## CaAgPb (space group P-6m2, No. 187)
r2SCAN results
heat of formation: -0.5 eV atom⁻¹

## LiTaTeO6 (space group R3)
r2SCAN results
heat of formation: -2.1 eV atom⁻¹

## Sb3AsS6 (space group Pmc21)
r2SCAN results
heat of formation: -0.2 eV atom⁻¹

## Mg31Ru32GaP32 (space group Cm, No. 8)
r2SCAN results
heat of formation: -0.7 eV atom⁻¹

## Sc3Rh3SiP2 (space group P-62m, No. 189)
r2SCAN results
heat of formation: -1.4 eV atom⁻¹

## Nd2ThSi4 (space group Immm, No. 71)
r2SCAN results
heat of formation: -0.8 eV atom⁻¹

## Ba2HfS4 (space group I4/mmm, No. 139)
r2SCAN+rVV10 results
heat of formation: -2.3 eV atom⁻¹

## normal spinel magnesium aluminium oxide
r2SCAN+rVV10 results
heat of formation: -3.3 eV atom⁻¹
measured: formation enthalpy -3.4053 eV/atom (298 K)

## Mg15Hf48FeN16 (space group Fmm2, No. 42)
r2SCAN results
heat of formation: -0.7 eV atom⁻¹

## LaMn3V4O12 (space group Im-3, No. 204)
r2SCAN+U results
heat of formation: -2.6 eV atom⁻¹

## Ti3SnO8 (space group P2)
r2SCANh results
heat of formation: -3.0 eV atom⁻¹

## DyRhBi (space group P-62m, No. 189)
r2SCAN+rVV10 results
heat of formation: -0.9 eV atom⁻¹